Task: estimate the HSE06 hybrid DFT result for a neutral chromium monovacancy (V_Cr) in CrCu4Se4 (I-42m, #121) (36-atom cell).
Answer: total spin magnetic moment of the cell 5.642 μ_B and highest spin moment of any atom 3.156 μ_B

Task: estimate the r2SCAN meta-GGA result for chlorine incorporated on the oxygen sublattice (Cl_O) (4-fold site) in VCuMgO4 (Cmcm, #63) (1 in 16).
Answer: total spin magnetic moment of the cell 1 μ_B and highest spin moment of any atom 0.753 μ_B

Q: What does DFT-LDA give for gallium incorporated on the germanium sublattice (Ga_Ge) in SrGeBr4 (C2, #5) (1 in 6)?
A: The total spin magnetic moment of the cell is 0.999 μ_B and the highest spin moment of any atom is 0.278 μ_B.

Q: What does vdW-DF2 give for a neutral S vacancy (site 1 of 3) in Cs2Y2S3Te (P3m1) (32-atom cell) (remark: doubtful)?
A: The total spin magnetic moment of the cell is 0.119 μ_B and the highest spin moment of any atom is 0.032 μ_B.

Task: estimate the BEEF-vdW result for beryllium incorporated on the gallium sublattice (Be_Ga) in hexagonal GaYO3 (P63cm, #185) (1 in 6).
Answer: total spin magnetic moment of the cell 1.001 μ_B and highest spin moment of any atom 0.478 μ_B

Task: estimate the HSE06 hybrid DFT result for Sn substituting for As (site 3 of 3) in Al6P2As3Sb (P3m1) (1 in 9) (remark: doubtful).
Answer: total spin magnetic moment of the cell 0.000 μ_B and highest spin moment of any atom 0.075 μ_B

Task: estimate the r2SCAN meta-GGA result for a neutral cobalt monovacancy (V_Co) in CoLaSrH6 (F-43m, #216) (36-atom cell) (remark: doubtful).
Answer: total spin magnetic moment of the cell 5 μ_B

Q: What does r2SCAN meta-GGA give for manganese incorporated on the magnesium sublattice (Mn_Mg) in post-perovskite magnesium metagermanate (1 in 6)?
A: The total spin magnetic moment of the cell is 5 μ_B and the highest spin moment of any atom is 4.524 μ_B.

Q: What does vdW-DF2 give for iron incorporated on the silicon sublattice (Fe_Si) in tetragonal silicon(IV) sulfide (I-42d, #122) (6.25% Fe)?
A: The total spin magnetic moment of the cell is 4 μ_B and the highest spin moment of any atom is 2.828 μ_B.

Q: What does r2SCAN meta-GGA give for a neutral oxygen monovacancy (V_O) (next to 2 Ti) in SnTi2Ba3O9 (Cmm2, #35) (30-atom cell)?
A: The total spin magnetic moment of the cell is 2 μ_B and the highest spin moment of any atom is 0.264 μ_B.

Task: estimate the DFT (PBEsol) result for nickel incorporated on the palladium sublattice (Ni_Pd) (site 1 of 5) in AgPd14Cr (P4/mmm, #123) (1 in 28) (remark: doubtful).
Answer: total spin magnetic moment of the cell 6.053 μ_B

Task: estimate the r2SCAN meta-GGA result for a neutral Mg vacancy in MgCdO2 (I-42d) (32-atom cell).
Answer: total spin magnetic moment of the cell 2 μ_B and highest spin moment of any atom 0.452 μ_B

Q: What does DFT (PBEsol) give for zirconium incorporated on the vanadium sublattice (Zr_V) in VMgO2 (I41/amd, #141) (1 in 8) (remark: doubtful: the moment doesn't fit the electron count, so bands are partly filled on this k-mesh)?
A: The total spin magnetic moment of the cell is 2.399 μ_B and the highest spin moment of any atom is 1.970 μ_B.

Q: What does DFT-LDA give for boron incorporated on the carbon sublattice (B_C) (site 2 of 4) in NaTCM (P-1, #2) (12.5% B) (remark: doubtful)?
A: The total spin magnetic moment of the cell is 0.158 μ_B and the highest spin moment of any atom is 0.065 μ_B.

Q: What does r²SCAN+rVV10 give for a neutral lead monovacancy (V_Pb) in PbCdK2O4 (P2/m, #10) (32-atom cell)?
A: The total spin magnetic moment of the cell is 4 μ_B and the highest spin moment of any atom is 0.672 μ_B.

Task: estimate the DFT (PBEsol) result for a neutral gallium monovacancy (V_Ga) (site 2 of 2) in Al2Ga3InN6 (P2, #3) (24-atom cell) (remark: doubtful: it relaxed to a cell whose proportions differ from the given one's by over 8%).
Answer: total spin magnetic moment of the cell 3 μ_B and highest spin moment of any atom 0.465 μ_B

Task: estimate the r2SCAN meta-GGA result for indium incorporated on the molybdenum sublattice (In_Mo) (site 3 of 3) in Mo3WSe4Te4 (Pmm2, #25) (1 in 6) (remark: doubtful: the moment doesn't fit the electron count, so bands are partly filled on this k-mesh).
Answer: total spin magnetic moment of the cell 1.401 μ_B and highest spin moment of any atom 0.524 μ_B

Task: estimate the DFT (PBEsol) result for rhenium incorporated on the germanium sublattice (Re_Ge) in Ge2N2O (Cmc21, #36) (8.33% Re).
Answer: total spin magnetic moment of the cell 1 μ_B and highest spin moment of any atom 0.398 μ_B

Q: What does HSE06 hybrid DFT give for nitrogen incorporated on the oxygen sublattice (N_O) (5-fold site) in lanthanum iron oxide (Pnma, #62) (1 in 24)?
A: The total spin magnetic moment of the cell is 39 μ_B and the highest spin moment of any atom is 4.112 μ_B.

Q: What does LDA+U give for Mn substituting for Y in Y2C3N6 (C2/m) (25% Mn)?
A: The total spin magnetic moment of the cell is 4 μ_B and the highest spin moment of any atom is 3.708 μ_B.

Q: What does r²SCAN+D3(BJ)-ATM give for molybdenum incorporated on the germanium sublattice (Mo_Ge) in zinc metagermanate (Pnma, #62) (1 in 8)?
A: The total spin magnetic moment of the cell is 2 μ_B and the highest spin moment of any atom is 1.201 μ_B.

Task: estimate the rSCAN result for a neutral arsenic monovacancy (V_As) (next to 1 B) in Ga2B4As3Sb3 (P3m1, #156) (36-atom cell) (remark: doubtful).
Answer: total spin magnetic moment of the cell 1 μ_B

Q: What does r²SCAN+D3(BJ) give for a neutral indium monovacancy (V_In) (site 2 of 2) in In2YCsBr6 (R3, #146) (30-atom cell)?
A: The total spin magnetic moment of the cell is 1 μ_B and the highest spin moment of any atom is 0.378 μ_B.

Q: What does GAM give for rhenium incorporated on the vanadium sublattice (Re_V) (5-fold site) in divanadium pentoxide (P-1, #2) (1 in 8)?
A: The total spin magnetic moment of the cell is 2 μ_B and the highest spin moment of any atom is 0.640 μ_B.